Simulation summary

A Ca_Na center in NaSc2BiO6 (#146) (substituted fraction x = 1/4) was studied in HSE06 hybrid DFT (remark: doubtful: the moment doesn't fit the electron count, so bands are partly filled on this k-mesh), where its calculated widest gap in the density of states around EF equals 3.010 eV, its calculated gap between the highest occupied and lowest unoccupied levels equals 0.000 eV, its total spin magnetic moment of the cell equals 0.750 Bohr magnetons and its maximum local spin moment equals 0.051 Bohr magnetons. Within HSE06 hybrid DFT, a Zn_Ir center in D019 MoIr3 (substituted fraction x = 1/18) is found to have a substitution energy of 0.8 eV. Within TASK, a (100) slab of MgTl2SiSe4 (#121) (4.0 Å thick film) is found to have a VBM depth below vacuum of 5.9 eV. Zr4Zn2S (C2/m) was studied in r2SCAN meta-GGA, where its average volume per atom equals 19 A^3/atom. Within r2SCAN meta-GGA, a (11-20) slab of InSnBi (#156) (6.8 Å thick film) (remark: doubtful) is found to have a density of states within about 0.2 eV of the Fermi energy of 0.297 states/eV per atom. Within vdW-DF-cx, the (100) surface of NbNiSi (Pnma) (9.3 Å film) is found to have a density of states within about 0.2 eV of the Fermi energy of 0.718 states/eV per atom. A (110) slab of TaW (#227) (6.8 Å thick film) was studied in DFT (PBEsol), where its γ_surf equals 3.2 J m⁻². Within MS0, SrPbSe2 (#166) is found to have a harmonic average of the effective mass of holes over crystal directions of 0.358 m₀.